the gas-phase oxidative addition RhCp + HBr → RhHCpBr by ωB97X-D3(BJ) → Hirshfeld charge on Rh in the product 0.29 e